Computed values

Within r2SCAN+D3(BJ)-ATM, hexagonal GaAlY [P-6m2] (on the lattice of YAlSi) is found to have a density of states within about 0.2 eV of the Fermi level of 0.437 states/eV per atom, a mean Fermi velocity of 5.898 10⁵ m/s, a Drude plasma energy (mean over directions) of 4.696 eV, a Drude plasma energy (in the basal plane) of 5.019 eV, a Drude plasma energy (along c) of 3.972 eV and a resistivity times mean free path, ρλ (mean over directions) of 15.38 10⁻¹⁶ Ω m². Ba2LuPO6 [Fm-3m] was studied in LDA, where its formation energy equals -3.2 eV per atom. monoclinic Al2Ag2Mg [C2/m] (+3.6% biaxial strain in the (001) plane, other dimensions held) was studied in PET-MAD-S 1.6 (machine-learned potential), where its lowest optical phonon at the zone centre (negative if imaginary) equals 62.47 cm⁻¹. Within PBEsol, monoclinic MgAs2 [P21/m] (remark: without LO-TO splitting) is found to have a highest zone-center phonon frequency of 249 cm⁻¹. Within HISS, Mg5ScPd3Zn3 [Imm2] is found to have a density of states within about 0.4 eV of the Fermi level of 0.309 states/eV per atom. tetragonal Ni2TaSi3 [P-4m2] was studied in PBEsol, where its density of states within about 0.2 eV of the Fermi level equals 0.485 states/eV per atom, its shear modulus (Hill average) equals 67.57 GPa, its Young's modulus (Hill average) equals 178.6 GPa, its elastic constant C11 equals 272.7 GPa, its elastic constant C12 equals 69.12 GPa and its elastic constant C13 equals 138.0 GPa. tetragonal CuLi5 [P4/mmm] was studied in HSE06 (remark: without LO-TO splitting), where its highest zone-center phonon frequency equals 329 cm⁻¹. Within HSE06, monoclinic CdAgCuGeS2Te2 [C2] is found to have a formation energy of -0.3 eV per atom. Within MS2, monoclinic BiIr2SbP2 [P21] (remark: doubtful: it includes the strain energy of another functional's geometry) is found to have a formation energy of -0.4 eV per atom. orthorhombic AlInPSb [Pmm2] was studied in r2SCAN, where its density equals 4.504 g/cm³, its mean distance to the nearest neighbour equals 2.568 Å, its lattice constant a equals 4.235 Å, its lattice constant b equals 4.267 Å, its lattice constant c equals 12.02 Å and its mean distance from the Al site to its 4 nearest neighbours equals 2.498 Å. Within AM05, orthorhombic WGe5C6 [C222] (at 12 GPa) is found to have a density of states within about 0.4 eV of the Fermi level of 0.327 states/eV per atom. Within BEEF-vdW, orthorhombic RhCoCs2S4 [Imm2] (remark: doubtful: it includes the strain energy of another functional's geometry) is found to have an energy of mixing from CsCoS2 and CsRhS2 in the Immm structure of -7.851 meV/atom. Within PET-MAD-S 1.6 (machine-learned potential), rhombohedral Zn3Pd2 [R-3m] is found to have a lowest optical phonon at the zone centre (negative if imaginary) of 113.4 cm⁻¹. Within r2SCAN, tetragonal RhMgN [P4/mmm] is found to have a density of states within about 0.4 eV of the Fermi level of 0.530 states/eV per atom and a highest zone-centre vibration of the computed cell of 774.4 cm⁻¹. Within r2SCAN, monoclinic B5N2SbPAs [Cm] (remark: doubtful: the cell and its end members may not have kept one structure) is found to have an energy of mixing from B5N2P2As and B5N2Sb2As in the Cm structure of 15.82 meV/atom. Rb3LuBr5Cl [P1] was studied in r2SCAN, where its highest zone-centre vibration of the computed cell equals 244.3 cm⁻¹ and its energy of mixing from Rb3LuCl6 and Rb3LuBr6 in the R-3 structure equals -2.893 meV/atom. triclinic GaAgGeSeS3 [P1] was studied in r2SCAN+D3(BJ)-ATM, where its mean electronic relative permittivity equals 6.063 and its long-wavelength refractive index (mean over directions) equals 2.462. Within r2SCAN, tetragonal AlZnTa2 [I4/mmm] (remark: doubtful) is found to have a mean Fermi velocity of 4.763 10⁵ m/s. Within HSE06, tetragonal In2Ni4Ti4SbP [I-4] is found to have a calculated smallest direct gap of 0.607 eV. Within SevenNet-l3i5 (machine-learned potential), tetragonal VSiW [I4mm] is found to have a lowest optical phonon at the zone centre (negative if imaginary) of 137.8 cm⁻¹. LaIrSiC [P4/nmm] was studied in OFR2, where its density of states within about 0.2 eV of the Fermi level equals 0.171 states/eV per atom. Within r2SCAN, monoclinic NaPS2 [C2/c] is found to have a hole mass (harmonic mean over directions) of 1.143 m_e. monoclinic AlAg2 [C2/c] was studied in HISS, where its calculated band gap equals 0.0 eV. Within r2SCAN, Mg2Cu3S4Te [R3m] (-1.5% uniaxial strain along [0001]) is found to have a volume of 21 Å³ per atom. Within LDA, stannite HgCu2GeS4 [I-42m] (-2.25% uniaxial strain along [110]) (remark: without LO-TO splitting) is found to have a highest zone-center phonon frequency of 380 cm⁻¹. cubic SrKP [F-43m] was studied in PET-OMat-S (machine-learned potential), where its formation energy equals -0.7 eV per atom. orthorhombic GaIn3N2As2 [Amm2] was studied in vdW-DF2, where its formation energy equals 0.1 eV per atom. tetragonal PbLiTeF [P4/nmm] (at 6 GPa) was studied in LDA, where its volume equals 19 Å³ per atom. Within LDA, cubic Ag7Ir [Fm-3m] (+3% biaxial strain in the (001) plane) is found to have a density of states within about 0.2 eV of the Fermi level of 0.387 states/eV per atom, an energy relative to the unstrained cell of 5.994 meV/atom and a mean in-plane stress, positive in tension of 1.825 GPa. Na2ThBr6 [P-31m] was studied in r2SCAN+D3(BJ), where its lowest optical phonon at the zone centre (negative if imaginary) equals 29.58 cm⁻¹. Within SG4, hexagonal IrAuO2 [P63/mmc] is found to have a volume of 13 Å³ per atom. rhombohedral HgHfS2 [R-3m] was studied in vdW-DF3-opt1, where its calculated band gap equals 0.0 eV.